Q: What does GLLB-SC give for monoclinic TiZrZnMgN4 (P2/m)?
A: The theoretical band gap is 1.99 eV.

Q: What does PBEsol+U give for trigonal Hg6SSe2Te3 (P3m1) (cell parameters taken from Cd6SSe2Te3)?
A: The theoretical band gap is 0.00 eV.

Q: What does DFT (PBEsol) give for rhombohedral PbGeSi6 (R3m)?
A: The theoretical band gap is 0.00 eV.

Q: What does HSE06 hybrid DFT give for In5P2As2Sb (Cm) (+1.6% uniaxial strain along [100])?
A: The theoretical band gap is 0.35 eV.

Q: What does HLE17 give for yellow-phase cesium lead triiodide?
A: The theoretical band gap is 3.21 eV.

Task: estimate the rVV10 result for trigonal Hf3C2N (P-3m1).
Answer: theoretical band gap 0.00 eV

Measurements on unstrained Sn2S3 (Pnma) find a band gap of 1.1 eV (single crystal, 300 K, indirect, XPS and IPES).
Task: estimate the rVV10 result for ottemannite tin sesquisulfide (-1.5% biaxial strain parallel to (001), zero out-of-plane strain).
Answer: theoretical band gap 0.41 eV

Q: What does HSE06 hybrid DFT give for hexagonal AgCa3 (P-6m2) (cell parameters taken from Ca3Mg)?
A: The theoretical band gap is 0.00 eV.